DFT results

* (110)-oriented germanium with hydrogen surface termination outside the reaction site, band of the rock of SiH3 bonded to Ge (2 modes per cell) at the reacting site after the step SiH4(g) → SiH3* + H* (at two bonded surface atoms (bare Ge and bare Ge)), A$_{cell}$ = 1.4 nm²: rev-vdW-DF2 (remark: not checked against measurements; the product may have lower forms) IR intensity per cell with the field normal to the surface 1.2 km/mol
* Si0.5Ge0.5(100)-(2×1), with one H on each dimer atom, band of the bend of SiH bonded to two Ge and Si (2 modes per cell) at the reacting site before the step Si-H* + MoO2Cl2 → Si-MoO2Cl* + HCl, 1.2 nm² cell: DFT (PBEsol) (remark: not checked against measurements; one random arrangement of the alloy; rough, from few k-points) IR intensity per cell summed over both in-plane directions 670 km/mol
* clean Si(111)-2×2 with adatoms, band of the umbrella of SiH3 bonded to Si (one mode per cell) at the reacting site after the step SiH4(g) → SiH3* + H* (at an adatom and the nearest rest atom (bare Si and bare Si)), A$_{cell}$ = 1.5 nm²: DFT (PBEsol) (remark: not checked against measurements; the product may have lower forms; rough, from few k-points) IR intensity per cell summed over both in-plane directions 0.4 km/mol
* clean (0001) surface of ruthenium, band of the Ru-C stretch of CH bonded to two C and Ru (mixed with the skeletal bend at CH bonded to two C and Ru; the higher in wavenumber of 2 such; one mode per cell) at the reacting site after the step aniline → NHPh* + H* (aniline dissociates at a bond to H), A$_{cell}$ = 1.0 nm²: rev-vdW-DF2 (remark: not checked against measurements; the product may have lower forms) IR intensity per cell with the field normal to the surface 0.0 km/mol
* α-cristobalite SiO$_{2}$(101) with a single-silanol density of 4.9 nm⁻², band of the skeletal bend at CH bonded to two C (mixed with the C-C stretch of CH bonded to two C; skeletal bend at C bonded to two C and Si; the higher in wavenumber of 2 such; one mode per cell) at the reacting site after the step O-H* + SiPh(OMe)3 → O-SiPh(OMe)2* + MeOH, A$_{cell}$ = 1.6 nm²: DFT (PBEsol) (remark: not checked against measurements; the product may have lower forms; rough, from few k-points) IR intensity per cell summed over both in-plane directions 1.4 km/mol
* hydroxylated monoclinic HfO2(-111), with 2.3 terminal OH and 2.3 bridging OH per nm², band of the bend of OH bonded to two Hf (the higher in wavenumber of 2 such; 2 modes per cell) at the reacting site before the step O-H* + Hf(OMe)4 → O-Hf(OMe)3* + MeOH, 1.3 nm² cell: r2SCAN+rVV10 (remark: not checked against measurements) IR intensity per cell with the field normal to the surface 2.0 km/mol
* (0001)-oriented β-Si$_{3}$N$_{4}$ with 6.0 NH$_{2}$ and 6.0 NH surface species per nm², band of the antisymmetric Si-N stretch of NH bonded to two Si (one mode per cell) at the reacting site before the step N-H* + Hf(NEtMe)4 → N-Hf(NEtMe)3* + HNEtMe, A$_{cell}$ = 1.5 nm²: r2SCAN+rVV10 (remark: not checked against measurements; less sure, as it couples to atoms that were held) IR intensity per cell with the field normal to the surface 2.5 km/mol
* NH$_{2}$/H-terminated AlN(10-10) (one NH$_{2}$ on each surface Al, one H on each surface N), band of the wag of NH2 bonded to Al and Hf (mixed with the twist of NH2 bonded to Al and Hf; one mode per cell) at the reacting site after the step N-H* + Hf(NMe2)4 → N-Hf(NMe2)3* + HNMe2, A$_{cell}$ = 0.9 nm²: DFT (PBEsol) (remark: not checked against measurements; the product may have lower forms) IR intensity per cell with the field normal to the surface 84 km/mol
* hydroxylated α-Al$_{2}$O$_{3}$(0001) surface with 15.3 bridging OH groups per nm², band of the Al-O stretch of OH bonded to two Al (mixed with the motion of the slab's own bonds; 3 modes per cell) at the reacting site after the step O-H* + HfI4 → O-HfI3* + HI, A$_{cell}$ = 1.4 nm²: DFT (PBEsol) (remark: not checked against measurements; the product may have lower forms; less sure, as it couples to atoms that were held) IR intensity per cell with the field normal to the surface 21 km/mol